Crystal	Space group	Theory	CBM effective mass [mₑ]
HfSeI2	R3m	HSE	1.79